DFT results

CeCu6O8I (Fm-3m) was studied in HSE06, where its max abs(m) in Cu atomic spheres equals 0.71 μB. MnO(SeO$_{4}$) (C2/c, No. 15) was studied in HSE06, where its max abs(m) in Mn atomic spheres equals 2.35 μB. Within HSE06, Mg30AlSnO32 (P4/mmm) is found to have a max abs(m) in Sn atomic spheres of 0.12 μB. Within HSE06, Ag$_{2}$VO(P$_{2}$O$_{7}$) (P2$_{1}$/c, No. 14) is found to have a max abs(m) in V atomic spheres of 0.75 μB and a max abs(m) in O atomic spheres of 0.11 μB. Within HSE06, CeAcSbO2 (I4mm) is found to have a max abs(m) in Ce atomic spheres of 0.85 μB. Ni$_{5}$(PO$_{4}$)$_{4}$ (P$\bar{1}$, No. 2) was studied in HSE06, where its max abs(m) in Ni atomic spheres equals 1.73 μB and its max abs(m) in O atomic spheres equals 0.14 μB. Within HSE06, PaOBr2 (R3m) is found to have a max abs(m) in Pa atomic spheres of 0.72 μB. Within HSE06, LiBa$_{4}$U$_{3}$O$_{12}$ (Im$\bar{3}$m, No. 229) is found to have a max abs(m) in U atomic spheres of 0.83 μB.